Computed values

orthorhombic CaCu₃Ga₂ (Cmmm) by PBEsol => V/N 15.5 Å3/atom
RbAsH2 (Pc) by HSE06 => calculated minimum direct energy gap 2.87 eV